Simulation summary

Q: What does DFT-PBEsol give for rhombohedral MgCd₃S₂Se₂ (space group R3m)?
A: The effective mass of electrons is 0.11 m0.

Task: estimate the DFT-HSE06 result for tetragonal Li₃NbO₄ (space group I4̄2m).
Answer: effective mass of electrons 2.23 m0

Q: What does DFT-PBEsol give for rhombohedral MgAl₂O₄ (space group R3m) (uniaxially strained by -3.6% along [112̄0], zero transverse strain)?
A: The effective mass of electrons is 0.43 m0.

Q: What does SCAN give for rhombohedral MgLa₂SiO₆ (space group R3̄) (ε_biax = -1.2% in the (0001) plane)?
A: The effective mass of electrons is 0.78 m0.

Q: What does AM05 give for tetragonal RbNaBa₂P₂ (space group P4̄m2)?
A: The effective mass of electrons is 0.27 m0.

Q: What does AM05 give for cubic perovskite GeTiO₃ (remark: doubtful)?
A: The effective mass of electrons is 0.60 m0.

Task: estimate the r2SCAN+rVV10 result for triclinic C₁₂H₁₂N₂Se₂ (space group P1̄) (under an applied pressure of 3 GPa).
Answer: effective mass of electrons 1.47 m0

Task: estimate the HSE06+D3(BJ) result for monoclinic C₂₂H₁₄N₂O₂S (space group C2/c) (ε_biax = +1.6% in the (100) plane) (remark: doubtful).
Answer: effective mass of electrons 3.91 m0

Q: What does DFT (LDA) give for 1T-HfS₂?
A: The effective mass of electrons is 0.56 m0.

Task: estimate the DFT-r2SCAN result for Ca3Ga2O6 (space group R-3c).
Answer: effective mass of electrons 0.51 m0

Q: What does DFT-HSE06 give for ZnAlNO (space group Pmc21)?
A: The effective mass of electrons is 0.28 m0.

Task: estimate the DFT-PBEsol result for orthorhombic Zn₄SSe₃ (space group Amm2) (uniaxially strained by -1.5% along [010]).
Answer: effective mass of electrons 0.11 m0

Q: What does DFT-PBEsol give for monoclinic SrMgO₄ (space group C2)?
A: The effective mass of electrons is 1.33 m0.

Task: estimate the DFT-r2SCAN result for tetragonal Ag₂LiSbTe₄ (space group I4̄2m) (remark: doubtful: the gap is so narrow that the bands may be inverted).
Answer: effective mass of electrons 0.06 m0

Q: What does DFT-PBEsol give for Cs2NaYbF6 (space group Fm-3m)?
A: The effective mass of electrons is 0.44 m0.

Q: What does r2SCAN+D3(BJ)-ATM give for tetragonal K₂CdTiO₄ (space group I4̄)?
A: The effective mass of electrons is 0.71 m0.

Task: estimate the DFT-HSE06 result for cubic Ba₂AlNbO₆ (space group Fm3̄m) (ε_biax = +2% in the (111) plane) (remark: doubtful: the result may have an error that comes from the set-up or the analysis).
Answer: effective mass of electrons 1.02 m0

Task: estimate the AM05 result for Ag2LaSbTe3S (space group Pm) (on the lattice of Na2LaSbTe3S) (remark: doubtful).
Answer: effective mass of electrons 0.32 m0

Task: estimate the DFT-r2SCAN result for rhombohedral Cs₄HgP₂ (space group R3̄m).
Answer: effective mass of electrons 0.32 m0

Q: What does HSE06+D3 give for triclinic C₂₀H₁₆Br₂ (space group P1̄) (under an applied pressure of 1.5 GPa)?
A: The effective mass of electrons is 1.46 m0.

Task: estimate the DFT-r2SCAN result for monoclinic C (space group C2/m) (uniaxially strained by +1% along [100]).
Answer: effective mass of electrons 0.43 m0
Experimentally, unstrained C (diamond, Fd-3m) has an electron mass of 0.386 m_e (single crystal, conductivity, time-resolved cyclotron resonance).

Q: What does DFT-HSE06 give for delafossite LaCuO₂ (space group R3̄m) (ε_biax = +0.8% in the (101̄0) plane)?
A: The effective mass of electrons is 0.71 m0.

Task: estimate the DFT-PBEsol result for rhombohedral ZnZrO₃ (space group R3c).
Answer: effective mass of electrons 0.50 m0

Task: estimate the DFT-r2SCAN result for orthorhombic Ca₃YNP₂ (space group Immm).
Answer: effective mass of electrons 0.29 m0